First-principles data

DD-PBE0 run on interstitial O in amorphous InGaZnO4 (cooled at 3 K/ps), at a site where it rests at charge 0 as a peroxide ion, with O bonded to Ga at 2.06 Å, In at 2.37 Å, In at 2.44 Å, and O bonded to Ga at 1.86 Å, In at 2.44 Å (remark: a learned potential made the glass; not checked against measurements, and a related check on crystals missed; a single hole may be bound too weakly; one site in one model) finished: transition level below conduction band (-1/-2) = 1.76 eV, transition level above valence band (-1/-2) = 1.75 eV
HSE06 run on F_O in amorphous In-Ga-Zn-O (In:Ga:Zn = 3:1:1), at an O site with original In–O bond lengths of 2.06, 2.06 and 2.17 Å (remark: a learned potential made the glass; not checked against measurements; one site in one model) finished: transition level below conduction band (+1/-1) = -0.40 eV